Calculated properties

## non-crystalline InGaZnO<sub>4</sub>, Ga atom (bonded to 4 O; 3.42 Å from the defect) at an O vacancy holding one H (charge +1; as H on metal; the missing O was bonded to 2 In and 1 Zn; nearest metals In at 2.1 Å, In at 2.1 Å, Zn at 2.3 Å, Ga at 2.9 Å and Zn at 3.1 Å)
HSE06 on r2SCAN geometries results
remark: such values missed their lab check; a learned potential made the glass; the structure isn't a minimum in HSE06
C_Q(⁷¹Ga): -20.5 MHz